Calculated properties

| compound | case | theory | remark | zero-point energy contribution to the forward reaction barrier for hydrogen (¹H) [eV] | ΔE_ZPE‡ (forward, D) [eV] | zero-point contribution to the barrier of the back reaction with hydrogen [eV] | zero-point correction to the reverse barrier with deuterium [eV] | ΔZPE of reaction for H [eV] | ΔE_ZPE (reaction, D) [eV] |
|---|---|---|---|---|---|---|---|---|---|
| germanium dangling bond with two Si back-bonds and one Ge back-bond near the SiO2/Si0.5Ge0.5(001) interface, Si0.5Ge0.5 relaxed | 1.4 Å into the Si0.5Ge0.5 from interface 1, total charge +1, reaction: Ge-H → bare Ge + H in a nearby bond | DFT-r2SCAN | one path at one site in one model; only H's modes are counted; the same calculation in HSE06 missed its lab check | -0.070 | -0.050 | -0.055 | -0.039 | -0.015 | -0.011 |